{"formula": "rhombohedral AlLaO3", "case": "Fe substituting for Al (Fe_Al), lowest-energy structure taken separately for each charge", "xc": "r2SCAN meta-GGA", "remark": "rough, as the host's stress is far from linear; the spin is unsure; the supercell may bias an open shell's anisotropy; not checked against measurements", "slope of defect formation energy vs. (001) biaxial tensile strain, charge state +1, Fermi level at VBM [meV/%]": -13, "dE_f/dε for uniaxial stress ∥ [100] (ε > 0 in tension, q = +1, EF = E_VBM, min. over orientations) [meV/%]": -5, "upper limit over orientations of the formation energy vs. tensile strain slope, uniaxial stress along [100], charge +1, Fermi energy at the valence band edge [meV/%]": -1}
{"formula": "rutile GeO2", "sg": "P4_2/mnm", "case": "Tc substituting for Ge (Tc_Ge), lowest-energy structure taken separately for each charge", "xc": "HSE06 hybrid DFT", "remark": "the supercell may bias an open shell's anisotropy; not checked against measurements", "slope of defect formation energy vs. (001) biaxial tensile strain, charge state +2, Fermi level at VBM [meV/%]": -73, "strain derivative of the defect formation energy under uniaxial tension along [100], charge state +2, Fermi level at the VBM [meV/%]": -20}
{"formula": "sapphire (Al2O3)", "case": "Pt substituting for Al (Pt_Al), lowest-energy structure taken separately for each charge", "xc": "HSE06 hybrid DFT", "remark": "the supercell may bias an open shell's anisotropy; not checked against measurements", "dE_f/dε for biaxial strain in the (001) plane, tension positive, q = 0 [meV/%]": -231, "strain sensitivity of the defect formation energy under [100] uniaxial tensile stress, signed minimum over orientations (q = 0) [meV/%]": -114, "highest slope of formation energy vs. tensile strain among defect orientations, uniaxial stress along [100], charge 0 [meV/%]": -48}
{"formula": "m-HfO2", "case": "N substituting for O next to In substituting for Hf (N_O–In_Hf), lowest-energy structure taken separately for each charge", "xc": "r2SCAN meta-GGA", "remark": "the supercell may bias an open shell's anisotropy; not checked against measurements", "slope of defect formation energy vs. (001) biaxial tensile strain, charge state +3, Fermi level at VBM [meV/%]": -58, "strain derivative of the defect formation energy under uniaxial tension along [100], charge state +3, Fermi level at the VBM [meV/%]": -40}
{"formula": "CaF2 (calcium fluoride)", "sg": "Fm-3m", "case": "vacancy on the F sublattice next to La substituting for Ca (V_F–La_Ca), lowest-energy structure taken separately for each charge", "xc": "DD-r2SCAN", "remark": "the supercell may bias an open shell's anisotropy; not checked against measurements", "biaxial strain coefficient of the defect formation energy ((001) plane, tensile positive), lowest value over all orientations, charge state -1, Fermi energy at the valence-band edge [meV/%]": -165, "maximum dE_f/dε over defect orientations for biaxial tensile strain in the (001) plane, q = -1, EF at the VBM [meV/%]": -150, "dE_f/dε for uniaxial stress ∥ [110] (ε > 0 in tension, q = -1, EF = E_VBM, min. over orientations) [meV/%]": -45, "upper limit over orientations of the formation energy vs. tensile strain slope, uniaxial stress along [110], charge -1, Fermi energy at the valence band edge [meV/%]": -41}
{"formula": "α-quartz SiO2", "case": "Hf substituting for Si next to Hf substituting for Si (Hf_Si–Hf_Si), lowest-energy structure taken separately for each charge", "xc": "r2SCAN meta-GGA", "remark": "the supercell may bias an open shell's anisotropy; depends on the cell's size; not checked against measurements", "slope of defect formation energy vs. (001) biaxial tensile strain, charge state +1, Fermi level at VBM [meV/%]": -92, "dE_f/dε for uniaxial stress ∥ [100] (ε > 0 in tension, q = +1, EF = E_VBM, min. over orientations) [meV/%]": -66, "upper limit over orientations of the formation energy vs. tensile strain slope, uniaxial stress along [100], charge +1, Fermi energy at the valence band edge [meV/%]": 3}
{"formula": "cubic Y2O3", "case": "vacancy on the O sublattice next to Ge substituting for Y (V_O–Ge_Y), lowest-energy structure taken separately for each charge", "xc": "HSE06 hybrid DFT", "remark": "not checked against measurements", "biaxial strain coefficient of the defect formation energy ((001) plane, tensile positive), lowest value over all orientations, charge state +3, Fermi energy at the valence-band edge [meV/%]": 54, "maximum dE_f/dε over defect orientations for biaxial tensile strain in the (001) plane, q = +3, EF at the VBM [meV/%]": 66, "dE_f/dε for uniaxial stress ∥ [110] (ε > 0 in tension, q = +3, EF = E_VBM, min. over orientations) [meV/%]": -20, "upper limit over orientations of the formation energy vs. tensile strain slope, uniaxial stress along [110], charge +3, Fermi energy at the valence band edge [meV/%]": 70}
{"formula": "MgO", "sg": "Fm-3m", "case": "vanadium (V, which isn't a vacancy) on Mg's site, in its lowest form at each charge", "xc": "DD-r2SCAN", "remark": "the supercell may bias an open shell's anisotropy; not checked against measurements", "slope of defect formation energy vs. (001) biaxial tensile strain, charge state +1, Fermi level at VBM [meV/%]": -10, "strain derivative of the defect formation energy under uniaxial tension along [110], charge state +1, Fermi level at the VBM [meV/%]": -5}
{"formula": "hafnon (HfSiO4)", "case": "H interstitial next to La substituting for Hf (H_i–La_Hf), lowest-energy structure taken separately for each charge", "xc": "HSEsol", "remark": "the supercell may bias an open shell's anisotropy; not checked against measurements", "slope of defect formation energy vs. (001) biaxial tensile strain, charge state +1, Fermi level at VBM [meV/%]": -314, "dE_f/dε for uniaxial stress ∥ [100] (ε > 0 in tension, q = +1, EF = E_VBM, min. over orientations) [meV/%]": -179, "upper limit over orientations of the formation energy vs. tensile strain slope, uniaxial stress along [100], charge +1, Fermi energy at the valence band edge [meV/%]": -117}
{"formula": "ordered Hf0.5Zr0.5O2", "sg": "Pc", "case": "La substituting for Hf next to F substituting for O (La_Hf–F_O), ordered alloy, ground-state structure in each charge state", "xc": "HSE06 hybrid DFT", "remark": "the supercell may bias an open shell's anisotropy; not checked against measurements", "slope of defect formation energy vs. (001) biaxial tensile strain, charge state -1, Fermi level at VBM [meV/%]": -269, "strain derivative of the defect formation energy under uniaxial tension along [100], charge state -1, Fermi level at the VBM [meV/%]": -42}
{"formula": "β-Ga2O3", "case": "Mg substituting for Ga next to Cl substituting for O (Mg_Ga–Cl_O), lowest-energy structure taken separately for each charge", "xc": "DD-r2SCAN", "remark": "the supercell may bias an open shell's anisotropy; not checked against measurements", "slope of defect formation energy vs. (001) biaxial tensile strain, charge state +1, Fermi level at VBM [meV/%]": -165, "strain derivative of the defect formation energy under uniaxial tension along [100], charge state +1, Fermi level at the VBM [meV/%]": -27}
{"formula": "monoclinic ZrO2", "case": "Sc substituting for Zr next to C substituting for O (Sc_Zr–C_O), lowest-energy structure taken separately for each charge", "xc": "HSE06 hybrid DFT", "remark": "the supercell may bias an open shell's anisotropy; not checked against measurements", "slope of defect formation energy vs. (001) biaxial tensile strain, charge state +1, Fermi level at VBM [meV/%]": -11, "strain derivative of the defect formation energy under uniaxial tension along [100], charge state +1, Fermi level at the VBM [meV/%]": -27}
{"formula": "beta-Si3N4", "sg": "P6_3/m", "case": "Mg substituting for Si next to Al substituting for Si (Mg_Si–Al_Si), lowest-energy structure taken separately for each charge", "xc": "r2SCAN meta-GGA", "remark": "the pair may not be bound; the supercell may bias an open shell's anisotropy; not checked against measurements", "slope of defect formation energy vs. (001) biaxial tensile strain, charge state -2, Fermi level at VBM [meV/%]": -351, "dE_f/dε for uniaxial stress ∥ [100] (ε > 0 in tension, q = -2, EF = E_VBM, min. over orientations) [meV/%]": -156, "upper limit over orientations of the formation energy vs. tensile strain slope, uniaxial stress along [100], charge -2, Fermi energy at the valence band edge [meV/%]": -51}
{"formula": "C-type Sc2O3", "case": "N substituting for O next to F substituting for O (N_O–F_O), lowest-energy structure taken separately for each charge", "xc": "DD-r2SCAN", "remark": "the supercell may bias an open shell's anisotropy; not checked against measurements", "biaxial strain coefficient of the defect formation energy ((001) plane, tensile positive), lowest value over all orientations, charge state +1, Fermi energy at the valence-band edge [meV/%]": -65, "maximum dE_f/dε over defect orientations for biaxial tensile strain in the (001) plane, q = +1, EF at the VBM [meV/%]": -19, "dE_f/dε for uniaxial stress ∥ [110] (ε > 0 in tension, q = +1, EF = E_VBM, min. over orientations) [meV/%]": -38, "upper limit over orientations of the formation energy vs. tensile strain slope, uniaxial stress along [110], charge +1, Fermi energy at the valence band edge [meV/%]": -1}